Q: What does r2SCAN on r2SCAN+rVV10 geometries give for the reaction Si-C + NH3 → Si-NH2 + H-C of one molecule with one Si-C bond in organosilicate glass (SiCOH) with CH2 as a quarter of its bridges (modelled as Si32C16O48H32) (at the bond with the lowest transition state found) (remark: barely checked against measurements; the glass is a bond-switching model; probably about 0.2 eV too low, to judge by coupled cluster on molecules)?
A: The activation barrier (from the molecule's lowest state beside the bond) is 0.75 eV.

Q: What does r2SCAN give for Ag segregated at the Σ9 (114)[1-10] symmetric tilt grain boundary in bcc Mo (solute at the Mo site with the most free volume, 1 atom per 0.84 nm²) (remark: this method missed its lab check)?
A: The segregation energy from a substitutional site in bulk Mo (negative if bound) is -1.36 eV.

Q: What does r2SCAN+rVV10 give for a C atom (in CH3O3S; bonded to 3 H and S) of reacted MeSO3H (split into CH3O3S (on Al) and H (on O)) on amorphous Al2O3 with 7.2 OH per nm² (coverage 0.90 per nm²) (remark: one small patch, and a learned potential made the glass; the surface is metastable, as it has a lower form; other products may be lower)?
A: The bond length C-H is 1.09 Å, the bond length C-S is 1.76 Å and the height above the adsorbate-free surface's top heavy atom is 2.4 Å.

Q: What does r2SCAN+rVV10 give for the etch step (*O)3Si(OH) + H2O(g) → (*O)2Si(OH)2 + *OH (H2O breaking the Si-O back bond) on amorphous SiO2 with 1.4 free OH per nm² (at the Si that starts bonded to O at 1.62, O at 1.64, O at 1.64 and O at 1.66 Å, whose 1.66 Å bond breaks, 1.45 nm² cell) (remark: one patch of a glass that a learned potential made; one site of one small amorphous model; the surface is metastable, as it has a lower form)?
A: The zero-point correction to the adsorption energy before reaction is 0.15 eV.

Q: What does scalar-relativistic r2SCAN give for an isolated neutral Be–Ba atom pair (lowest-lying state found, taken as positive with the positive pole at Ba)?
A: The dipole moment (0.9 Å apart) is 1.69 D, the dipole moment (1 Å apart) is 2.33 D, the dipole moment (1.1 Å apart) is 3.00 D, the dipole moment (1.2 Å apart) is 3.68 D, the dipole moment (1.3 Å apart) is 4.31 D and the dipole moment (1.4 Å apart) is 6.09 D.

Task: estimate the scalar-relativistic CCSD(T) result for an isolated neutral As–Os atom pair (lowest state found, impact parameter b = 0, vs. E_cm) (remark: not checked against measurements).
Answer: distance of closest approach (at 1000 eV) 0.673 Å

Q: What does RPBE on rescaled PBEsol geometries give for the molybdenum disilicide(310) surface (C11b structure, unreconstructed, vicinal to (110)) (remark: not checked against measurements)?
A: The surface energy is 2.3 J/m2.

Task: estimate the harmonic transition-state theory on optB88-vdW//rev-vdW-DF2 result for the elementary step WO(CH3)F3* + * → WOF3* + CH3* on W(110) (remark: the same calculation in rev-vdW-DF2 missed its lab check on barriers).
Answer: log10 of the forward rate constant in s⁻¹ (200 °C) 7.4, log10 of the forward rate constant in s⁻¹ (300 °C) 8.4, log10 of the forward rate constant in s⁻¹ (400 °C) 9.2 and log10 of the backward rate constant in s⁻¹ (300 °C, per site at unit coverages) -1.1